Computed values

Calculations on the band of the rock of CH3 bonded to Si (the higher in wavenumber of 2 such; 4 modes per cell) at the reacting site after the step O-H* + SiMe3(NC4H8) → O-SiMe2(NC4H8)* + CH4 on OH-terminated α-cristobalite SiO$_{2}$(101) with 4.9 single Si-OH groups per nm² (1.6 nm² cell) with DFT-PBEsol (remark: not checked against measurements; the product may have lower forms) yield an infrared intensity (per cell, field normal to the surface) of 53 km/mol.